## monoclinic ZrO2 (P21/c), Mo on Zr's site, charge +1, spin 1/2, about C1 symmetry, nucleus: Zr with 7 O at 2.05 to 2.27 Å, 3.43 Å from the atom with the most spin
DD-PBE0 on HSE06 geometries results
remark: hardly checked against measurements for such a metal; the isotropic part is numerically unsure by about 3 MHz; the isotropic part lacks core polarization
isotropic component of the ⁹¹Zr hyperfine tensor: -15.9 MHz

## ordered Hf0.5Zr0.5O2 (Pc), La dopant on a Zr site next to a W dopant on a Hf site, polar orthorhombic phase, Hf and Zr in alternate (001) planes, charge -1, spin 1, about C1 symmetry, nucleus: Zr with 7 O at 2.04 to 2.25 Å, 3.43 Å from the atom with the most spin
r2SCAN on HSE06 geometries results
remark: hardly checked against measurements for such a metal; the isotropic part is numerically unsure by about 3 MHz; the isotropic part lacks core polarization; in a test radical the isotropic part was over 25% off the all-electron value
isotropic component of the ⁹¹Zr hyperfine tensor: -5.35 MHz